mBEEF gives C$_{8}$H$_{8}$Br$_{4}$ in P2$_{1}$/c a theoretical energy band gap of 3.95 eV.